Calculated properties

According to r²SCAN, MoSb$_2$Se in P2$_1$/c, monoclinic has an interband ε$_2$ at 3 eV of 20 and an interband ε$_2$ at 5 eV of 11. At the r²SCAN level, BaSn3 in P63/mmc shows an interband ε$_2$ at 3 eV of 17 and an interband ε$_2$ at 5 eV of 5.9. At the r²SCAN level, La$_2$Pt$_6$P$_3$ in I4$_1$/amd, tetragonal shows an interband ε$_2$ at 0.5 eV of 54, an interband ε$_2$ at 0.75 eV of 29, an interband ε$_2$ at 1 eV of 21, an interband ε$_2$ at 1.25 eV of 18, an interband ε$_2$ at 1.5 eV of 18 and an interband ε$_2$ at 2 eV of 16. According to r²SCAN, YPd7Sn2 in I4/mmm has an interband ε$_2$ at 0.5 eV of 46, an interband ε$_2$ at 0.75 eV of 33, an interband ε$_2$ at 1 eV of 20, an interband ε$_2$ at 1.25 eV of 18, an interband ε$_2$ at 1.5 eV of 19 and an interband ε$_2$ at 2 eV of 26. According to r²SCAN, Y2Ir4CuP3 in P-4m2 has an interband ε$_2$ at 3 eV of 13 and an interband ε$_2$ at 5 eV of 9.5. At the r²SCAN level, ScHf$_3$Al$_8$ in P3m1, trigonal shows an interband ε$_2$ at 3 eV of 21 and an interband ε$_2$ at 5 eV of 10. At the r²SCAN level, Ba2GeSi in Amm2 shows an interband ε$_2$ at 0.5 eV of 11, an interband ε$_2$ at 0.75 eV of 11, an interband ε$_2$ at 1 eV of 8.1, an interband ε$_2$ at 1.25 eV of 7.5, an interband ε$_2$ at 1.5 eV of 6.9 and an interband ε$_2$ at 2 eV of 9.9. According to r²SCAN, WPt$_{14}$Cu in P4/mmm, tetragonal has an interband ε$_2$ at 0.5 eV of 161, an interband ε$_2$ at 0.75 eV of 88, an interband ε$_2$ at 1 eV of 74, an interband ε$_2$ at 1.25 eV of 69, an interband ε$_2$ at 1.5 eV of 53 and an interband ε$_2$ at 2 eV of 28.